Computed values

Task: estimate the LAK on r²SCAN geometries result for an O vacancy (charge +1; the missing O was bonded to 2 In and 1 Ga; nearest metals In at 1.8 Å, In at 2.1 Å, Ga at 2.6 Å, Ga at 3.2 Å and Ga at 3.4 Å) in a-In-Ga-O (cation ratio In:Ga = 2:1) (remark: not checked against measurements; a learned potential made the glass; this form is never the stable one in HSE06).
Answer: standard deviation σ of the entire In, Ga and H hyperfine pattern in ESR 437.5 mT, RMS field spread σ_B of the whole In, Ga and H EPR hyperfine pattern about its center of gravity (largest single-nucleus contribution excluded) 40.7 mT and spin-density participation ratio normalised to a cell of about 180 atoms 0.034

Q: What does DFT-HSE06 give for polar orthorhombic (Pca21) ZrO2 with Sn on 12.5% of the cation sites (stress-free, Zr28Sn4O64 SQS supercell, one configuration)?
A: The mean strain-clamped static permittivity, electronic plus ionic is 24.9, the ε_aa(0) at fixed strain, a being the long axis is 19.2, the static dielectric constant along b at fixed strain is 26.2 and the static dielectric tensor component ε_33 at fixed strain, with 3 along the polar axis c is 29.2.

Task: estimate the rev-vdW-DF2//r²SCAN+rVV10 result for the reaction C4H12NSi* + NH3 → C4H14N2Si + H* at a full inhibitor layer of bis(dimethylamino)dimethylsilane (bound by SiMe2(NMe2)2 + H* → SiC4H12N* + C2H7N; 0.7 per nm²) on model SiOCH: methylated a-SiO2, 2.8 Si-CH3 nm⁻², 1.4 OH nm⁻² (supercell area of 1.45 nm²) (remark: r2SCAN+rVV10 missed its lab check on layers' densities and losses; one patch of a glass that a learned potential made; the slab may have a lower form).
Answer: barrier height measured from the adsorbed state 1.38 eV, E_TS − E(separated reactants) 1.04 eV, reaction energy before product desorption, relative to the separated reactants 0.20 eV, overall energy change of reaction from isolated reactants to isolated products 1.08 eV and energy cost of desorbing the volatile by-product 0.88 eV

Task: estimate the LAK ΔSCF on r²SCAN geometries result for an O atom (neighbours Ga at 1.86 Å (which has 4 O), Zn at 1.99 Å (4 O), In at 2.34 Å (6 O), In at 2.44 Å (5 O); 2.9 Å from the defect) at an O vacancy holding one H (charge -1; as H on metal; the missing O was bonded to 2 In and 1 Zn; nearest metals Zn at 1.8 Å, In at 2.3 Å, In at 2.3 Å, Ga at 3.2 Å and Ga at 3.7 Å) in low-density a-InGaZnO4 model with ρ = 4.75 g·cm⁻³ (remark: not checked against measurements; a learned potential made the glass; metals trap two of the electrons, and in HSE06 such forms are almost never as stable as charge +1; without the cell's charged background, about 0.2 eV higher per unit of positive charge).
Answer: O 1s core-level shift (CLS) from the mean O binding energy in the pristine film -0.58 eV

Q: What does r²SCAN+rVV10 give for the band of the scissor of NH2 bonded to two Si (one mode per cell) at the reacting site after the step N-MoF5* + N2H4 → N-MoF4(NHNH2)* + HF (earlier: MoF6 binds at N-H and loses F as HF; one surface proton had also moved) on β-Si3N4(0001) with 6.0 NH2 and 6.0 NH per nm² (1.5 nm² cell) (remark: not checked against measurements; the product may have lower forms)?
A: The IR intensity per cell with the field normal to the surface is 40 km/mol.

Task: estimate the r²SCAN+rVV10//rev-vdW-DF2 result for the reaction cyclo[CH2CH2CH2CHCH2CH2CHCH]* → cod* + H* on Ru(0001) (cod: 1,5-cyclooctadiene) (remark: not checked against measurements).
Answer: ΔE_rxn (species adsorbed separately) -0.38 eV

Q: What does LAK give for V_O in TiN(001)/a-Al2O3/TiN(001) with 5.2 additional O/nm² (site coordinated to 2 Al and 1 Ti, 1.9 Å from the electrode's surface plane at interface 1, 8.6×10¹³ cm⁻²) (remark: one site in one model)?
A: The change in the electrode's Bader electron count caused by the defect is 0.77.

Task: estimate the PBEsol + non-self-consistent spin-orbit coupling on rescaled r²SCAN geometries result for a free-standing 0.67 nm thick (110) film of W [Im-3m] (3 atomic layers, 300 K, current along [001]) (remark: not checked against measurements).
Answer: ballistic electrical conductance per unit transverse length 11.3 G₀/nm, ballistic conductance normalised to cross-sectional area 1.31 ×10¹⁵ S/m², bulk-normalized ballistic conductance per area 1.47 and CRTA conductivity divided by the bulk value at identical τ 1.06

Q: What does B2GP-PLYP-D3(BJ)//ωB97X-D3(BJ) give for the gas-phase electron-impact dissociative ionization e + SeOF → SeO⁺ + F + 2e (remark: not checked against measurements)?
A: The thermochemical onset at 0 K is 13.17 eV.

Task: estimate the HISS result for S on Si's site next to interstitial Cl in diamond cubic Si [Fd-3m] (net spin 0 μB at charge +1 and 1 μB at charge 0) (remark: it has rearranged away from the named sites; from an extrapolated curve; such values missed their lab check).
Answer: E(q = 0, R_eq of q = +1) − E(q = 0, R_eq of q = 0) 0.34 eV

Task: estimate the rev-vdW-DF2//r²SCAN+rVV10 result for the etch step *Mo + *I → MoI(g) (the Mo is an adatom, and takes I from the terrace) on Mo(110) with 0.9 I per nm² on its terrace (1.12 nm² cell) (remark: not checked against measurements).
Answer: surface reaction energy before product desorption 0.14 eV

Q: What does transition-state theory on ωB97M-V//PBE0-D3(BJ) give for the gas-phase reaction BH2(NHMe) → BH3 + HN=CH2 (remark: not checked against measurements; the saddle lies below the separated products)?
A: The log10 of the high-pressure-limit rate constant in s⁻¹ at 200 °C is -13.1, the log10 of the high-pressure-limit rate constant in s⁻¹ at 300 °C is -8.5 and the log10 of the high-pressure-limit rate constant in s⁻¹ at 400 °C is -5.2.

Q: What does r²SCAN+rVV10//rev-vdW-DF2 give for CHC on CO-precovered Rh(111) (6.0 CO/nm²) (A = 1.01 nm²) (remark: the same calculation in rev-vdW-DF2 missed its lab check on clean surfaces; the slab's lower magnetic state isn't used)?
A: The formation energy with CH4(g) and H2(g) as reference states is 2.82 eV and the adsorption energy penalty vs. the clean surface (positive = weaker binding) is 0.25 eV.

Q: What does DD-r²SCAN give for a pair made of a substitutional N impurity and a Ge vacancy (N(Ge)–v(Ge)) in diamond-cubic Ge [Fd-3m] (total magnetic moment 1 μB for q = 0 and 0 μB for q = -1) (remark: the spin is unsure; a lower electronic state was found; other motions may carry the capture; depends on the cell's size; such barriers missed their lab check, and real ones can be far lower)?
A: The Marcus barrier for electron capture in charge state 0 is 0.51 eV.

Q: What does rev-vdW-DF2 give for an ordered monolayer of the amine C4H11N (R-NH2 → RNH2*, R = butyl) on (100) face of bare copper (grafting density 5.26 molecules/nm², 2 per simulation cell) (remark: this kind of calculation missed its lab check)?
A: The monolayer height, measured from the uncoated surface's highest atom to the molecules' highest atom with H omitted is 6.7 Å.

Task: estimate the ωB97M-V//ωB97X-D3(BJ) result for the gas-phase ion-pair formation e⁻ + InMe2(Me-amd) → InMe2⁺ + Me-amd⁻ + e⁻ (Me-amd: N,N'-dimethylacetamidinato) (remark: not checked against measurements).
Answer: thermochemical onset at 0 K 7.78 eV

Task: estimate the DFT-r2SCAN result for an O vacancy near the interface of amorphous SiO2 on amorphous InGaZnO4 (model 2) (5.7 Å into the amorphous SiO2 from interface 1, at a site bonded to 2 Si) (remark: one site in one model; the same calculation in HSE06 missed its lab check).
Answer: E_t − E_v (+2/0), a-InGaZnO4 0.78 eV

Task: estimate the detailed balance with unit sticking on RPBE//rev-vdW-DF2 result for CO adsorbed on Si-terminated C54-TiSi2(111) (remark: the same calculation in rev-vdW-DF2 missed its lab check on binding energies).
Answer: desorption rate constant at 200 °C, log10(k/s⁻¹) 6.9, desorption rate constant at 300 °C, log10(k/s⁻¹) 8.4 and desorption rate constant at 400 °C, log10(k/s⁻¹) 9.5

Q: What does rev-vdW-DF2//r²SCAN+rVV10 give for the ligand transfer F* + TiCl4 → Cl* + TiFCl3, which hands Cl to a top Hf atom (originally bonded to 5 F and 3 O) on F-covered monoclinic HfO2(-111), 18.3 F atoms/nm² (cell area 1.31 nm²) (remark: r2SCAN+rVV10 missed its lab check on barriers; a higher saddle may lie on the way; the ligand ends on another atom; the saddle may be that of another motion; the starting site has a lower form; the surface is metastable, as it has a lower form)?
A: The E_a,overall (largest rise from any state to a later one, incl. desorption) is 0.43 eV.

Task: estimate the PBE0-D3(BJ)/SMD//B3LYP-D4 with no outer waters result for the aqueous half-reaction [MoO(OH)(H2O)4]²⁺ + H⁺ + e⁻ ⇌ [MoO(H2O)5]²⁺ (remark: the same calculation in ωB97M-V/SMD missed its lab check; the method's mean absolute error on like measurements is 0.38 V).
Answer: standard electrode potential vs SHE 0.18 V

Task: estimate the r²SCAN+rVV10 result for a vacuum-separated ZrO2 (101) slab containing 8 cation planes and constructed from the non-centrosymmetric orthorhombic structure (space group Pca2_1) (polarization axis c, +1.5% applied biaxial strain, 1 OH⁻ bound to the positively poled surface and as many H⁺ to the negatively poled one per 38 Å² cell) (remark: not checked against measurements).
Answer: average Bader charge on the cations of cation plane 1, counting from the surface with positive polarization charge 2.64 e, average Bader charge on the cations of cation plane 2, counting from the surface with positive polarization charge 2.65 e, average Bader charge on the cations of cation plane 3, counting from the surface with positive polarization charge 2.68 e, average Bader charge on the cations of cation plane 4, counting from the surface with positive polarization charge 2.68 e, average Bader charge on the cations of cation plane 5, counting from the surface with positive polarization charge 2.68 e and average Bader charge on the cations of cation plane 6, counting from the surface with positive polarization charge 2.68 e

Task: estimate the harmonic transition-state theory on RPBE//rev-vdW-DF2 result for the reaction Ni(iPr-amd)2* + H* → Ni(iPr-amd)* + HiPr-amd* on Ni-terminated δ-Ni2Si(100) (axes b < a < c) (HiPr-amd: N,N'-diisopropylacetamidine, iPr-amd: N,N'-diisopropylacetamidinate) (remark: only an estimate, as no saddle converged).
Answer: log10 of the forward rate coefficient in s⁻¹ per surface site at 200 °C, for unit coverages of the reactants -2.0, log10 of the forward rate coefficient in s⁻¹ per surface site at 300 °C, for unit coverages of the reactants 0.7, log10 of the forward rate coefficient in s⁻¹ per surface site at 400 °C, for unit coverages of the reactants 2.7 and log10 of the reverse rate constant in s⁻¹ at 300 °C, per site at unit coverages -15.4

Q: What does DFT-PBEsol give for a Li interstitial (Li(i)) in theta-Al2O3 (ground-state configuration along the migration path) (remark: not checked against measurements)?
A: The relaxation volume (charge state +1, electron reservoir at the VBM) is 6.7 Å³ and the V_rel (q = +1, E_F = CBM) is 13.8 Å³.

Q: What does a collision-limit estimate on r²SCAN-D4//PBE0-D3(BJ) give for the gas-phase reaction Pd(dmae)2 → Pd(dmae) + dmae (dmae: 2-dimethylaminoethoxo) (remark: not checked against measurements)?
A: The upper-bound log10 k(p→∞) at 200 °C, with k in s⁻¹ is -20.3, the upper-bound log10 k(p→∞) at 300 °C, with k in s⁻¹ is -12.8 and the upper-bound log10 k(p→∞) at 400 °C, with k in s⁻¹ is -7.6.

Task: estimate the rev-vdW-DF2 result for SiI3OC(CH3)(CHC(CH3)(O))_ad → SiI2OC(CH3)(CHC(CH3)(O))_ad + I_ad on RuSi(110) (CsCl prototype, Ru/Si termination) (remark: this method missed its lab check; a lower, chelated state may have been missed; it probably has a faster way to split).
Answer: activation barrier relative to the adsorbed reactant 0.13 eV

Q: What does r²SCAN + spin-orbit coupling give for Lu3Ni6Si2 [Im-3m] (r²SCAN geometry)?
A: The resistivity–mean free path product, constant-λ approximation is 54.9 ×10⁻¹⁶ Ω m².

Q: What does scalar-relativistic ωB97M-V give for an isolated system of one neutral aluminum atom and one neutral germanium atom (pair energy minus the sum of the isolated-atom energies, lowest state found) (remark: not checked against measurements)?
A: The pair interaction energy at an interatomic distance of 1.1 Å is 44.10 eV, the pair interaction energy at an interatomic distance of 1.2 Å is 30.00 eV, the pair interaction energy at an interatomic distance of 1.3 Å is 20.33 eV, the pair interaction energy at an interatomic distance of 1.4 Å is 13.55 eV, the pair interaction energy at an interatomic distance of 1.5 Å is 8.715 eV and the pair interaction energy at an interatomic distance of 1.6 Å is 5.275 eV.

Task: estimate the B3LYP-D4/C-PCM result for the first transition state (TS1) in the aqueous reaction of F⁻ with SiH(GeH3)2-GeH3 (SiGe model cluster, Si-Ge scission) (3 further explicit waters, etchant at 1 mol/L, associative path; at this point: Si-F forms).
Answer: length of the Si–Ge bond to the leaving group 2.387 Å, imag. freq. (abs. value) 96 cm⁻¹, forming Si–F bond distance 2.185 Å and entering group–reaction centre–leaving group angle 81 deg

Task: estimate the PBEsol ΔSCF on r²SCAN geometries result for Se-site O (O(Se)) in 2H-WSe2 [P6_3/mmc] (2H polytype, at the measured lattice, charge 0, atom: W with 1 O at 2.08 Å and 5 Se at 2.52 to 2.54 Å, 2.1 Å from the defect) (remark: such values missed their lab check, which had only other elements).
Answer: W 4f core-level shift relative to the perfect crystal 0.27 eV

Q: What does scalar-relativistic PBE0 give for an isolated system of one neutral argon atom and one neutral thallium atom (pair energy minus the sum of the isolated-atom energies, lowest state found) (remark: not checked against measurements; lacks spin-orbit coupling, which matters here)?
A: The pair interaction energy at an interatomic distance of 2.8 Å is 0.264 eV, the pair interaction energy at an interatomic distance of 3 Å is 0.113 eV and the pair interaction energy at an interatomic distance of 3.25 Å is 0.029 eV.

Q: What does LAK on r²SCAN geometries give for the 7 In atoms in amorphous In-Ga-Zn oxide (In:Ga:Zn = 1:3:6) (defect-free, quenched sample 3) (remark: such values missed their lab check, which had only other elements; a learned potential made the glass)?
A: The overall mean magnitude of the ¹¹⁵In NMR quadrupolar coupling C_Q is 236 MHz and the average magnitude of C_Q(¹¹⁵In) for the 5 In atoms bonded to 5 O is 236 MHz.

Task: estimate the ωB97M-V/SMD//B3LYP-D4 result for Si–O scission in Si(OH)3-OH by HF(aq) (no further explicit waters, etchant at 1 mol/L, associative path) (remark: this method missed its lab check; the change with temperature is unreliable).
Answer: activation free energy at 80 °C (largest rise from the reactants or any earlier minimum) 100.9 kJ/mol and log10 k (Eyring, per bond, k in s⁻¹, 80 °C, 1 M etchant) -2.1